According to r²SCAN, Co1 Ga1 Hf4 in #216 has a density ρ of 12.33 g cm⁻³, an energy above the lowest-energy combination of other phases of 73 meV atom⁻¹, a cohesive energy per atom of 5.80 eV atom⁻¹ and an electronic DOS g(EF) of 0.80 per eV per atom.